A surface Hf atom (bonded to 6 O and H, and to C of the adsorbate; 1.6 Å below the adsorbate-free surface's top heavy atom) beside intact adsorbed HfCp2Me2 on hydroxylated (-111) face of monoclinic-phase HfO2 bearing 2.3 terminal and 2.3 bridging OH groups per square nanometer (θ = 0.76 nm⁻²) was studied in PBEsol ΔSCF on r2SCAN+rVV10 geometries (remark: its lab check passed, but had no case like this; its calibration, in a metal, may not carry over; less sure for a transition metal in a compound), where its core-level Hf 4f7/2 binding energy (from the vacuum level of the adsorbate-free surface, calibrated to one measured line) equals 21.11 eV.